DFT results

| Compound | Symmetry | System | Functional | Remark | Work function Φ [eV] |
|---|---|---|---|---|---|
| (100) orthorhombic IrCr surface | Pmma | 8.3 Å thick | DFT (r2SCAN) | - | 5.01 |
| 1T-TaTe2 | P-3m1 | sheet, 2 layers | HSE06+D3(BJ) | doubtful | 4.53 |
| (010) monoclinic InCuPd4 surface | C2/m | 7.6 Å thick | hybrid DFT (HSE06) | - | 4.71 |
| Ca3Zn | Pnma | (100) surface, 11.8 Å film | DFT-LDA | - | 1.68 |
| (001) monoclinic Au3Pd2La2 surface | C2/m | 13.4 Å thick | r²SCAN+SOC | - | 4.41 |
| NaReF6 | Fm-3m | (001) surface, 12.6 Å film | DFT (r2SCAN) | doubtful: the run may have ended in a false, metastable or unconverged electronic or spin state | 6.19 |
| (11-20) hexagonal CoIr surface | P-6m2 | 7.9 Å thick | DFT-LDA | - | 5.04 |
| Cr2W3V3 | - | (010) thin film, approximately 8 Å in thickness, {110}-oriented in the parent tetragonal frame, tantalum in place of the outermost vanadium | DFT (r2SCAN) | - | 4.87 |
| (110) tetragonal Ru5TaSi4 surface | P4/mmm | 6.2 Å thick | r²SCAN+D3(BJ)-ATM+SOC | - | 4.79 |
| ZrPtSi | P63mc | (10-10) surface, 10.9 Å film | DFT (r2SCAN) | doubtful: the cells may differ in a second way, such as a distortion that only some of them made, so their differences needn't come from the stated change | 4.65 |
| (11-20) rhombohedral IrKS2 surface | R-3m | 3.7 Å thick | r²SCAN+D3(BJ) | - | 2.72 |
| (0001) rhombohedral Sn4AuPt2 surface | R-3m | 9.2 Å thick | BEEF-vdW | - | 4.20 |
| (11-20) trigonal FePdTe2 surface | P-3m1 | 8.0 Å thick | DFT (r2SCAN) | - | 4.86 |
| (101) tetragonal MgSr4Ba5 surface | P4/mmm | 12.9 Å thick | r²SCAN+SOC | - | 2.38 |
| (110) tetragonal Al5Y4La surface | P4/mmm | 10.2 Å thick | r²SCAN+SOC | - | 3.12 |
| Nb2MnS6 | - | point defect V_S (q = 0) (site 1 of 3) in a sheet, 27-atom simulation cell | DFT (r2SCAN) | not the ground state | 5.48 |